DFT results

At the PBE+U level, Mg2CoNb2O8 (C2/c) shows a unit cell dimension a of 19.15 Å, a b lattice parameter of 6.010 Å, a length of lattice vector c of 5.183 Å and a lattice angle β of the conventional cell of 90.40 degrees. According to DFT (PBEsol), Ti$_{3}$Ta$_{2}$Ru$_{4}$Cu (P4mm) has a unit cell dimension a of 3.055 Å, a length of lattice vector c of 15.62 Å, a theoretical density of 11.09 g/cm^3, an average nearest-neighbor distance ⟨d$_{NN}$⟩ of 2.642 Å, a shortest bond length from Ru to its first coordination sphere of 2.618 Å and a longest Ru bond length in the first coordination shell of 3.436 Å. According to DFT (PBEsol), SnSi$_{4}$CGe$_{4}$ (R3m) has a unit cell dimension a of 3.834 Å, a length of lattice vector c of 47.78 Å, a theoretical density of 4.371 g/cm^3 and an average nearest-neighbor distance ⟨d$_{NN}$⟩ of 2.319 Å. According to DFT (PBEsol), Pd$_{3}$Cu (Cmmm) has a unit cell dimension a of 5.367 Å, a b lattice parameter of 7.665 Å, a length of lattice vector c of 2.706 Å, a theoretical density of 11.42 g/cm^3, an average nearest-neighbor distance ⟨d$_{NN}$⟩ of 2.683 Å and a shortest bond length from Cu to its first coordination sphere of 2.683 Å. At the r2SCAN+D3(BJ) level, Mo$_{4}$SSe$_{7}$ (Pm) (-3% biaxial strain in the (001) plane) shows a unit cell dimension a of 5.516 Å, a b lattice parameter of 3.186 Å, a length of lattice vector c of 13.12 Å, a theoretical density of 6.978 g/cm^3, an average nearest-neighbor distance ⟨d$_{NN}$⟩ of 2.475 Å and a shortest bond length from S to its first coordination sphere of 2.384 Å. According to DFT (PBEsol), Ag5Cl4Br (C2/m) (-1.5% biaxial strain in the (001) plane) has a unit cell dimension a of 12.66 Å, a b lattice parameter of 3.835 Å, a length of lattice vector c of 9.732 Å, a theoretical density of 6.149 g/cm^3, an average nearest-neighbor distance ⟨d$_{NN}$⟩ of 2.702 Å and a shortest bond length from Br to its first coordination sphere of 2.795 Å. According to DFT (PBEsol), GaAlAsSb (R3m) has a unit cell dimension a of 4.169 Å, a length of lattice vector c of 20.48 Å, a theoretical density of 4.742 g/cm^3 and an average nearest-neighbor distance ⟨d$_{NN}$⟩ of 2.507 Å. According to DFT-LDA, Al$_{2}$GaAs$_{3}$ (I$\bar{4}$m2) has a unit cell dimension a of 3.987 Å, a length of lattice vector c of 16.88 Å, a theoretical density of 4.312 g/cm^3, an average nearest-neighbor distance ⟨d$_{NN}$⟩ of 2.438 Å, a shortest bond length from Al to its first coordination sphere of 2.437 Å and a longest Al bond length in the first coordination shell of 2.441 Å.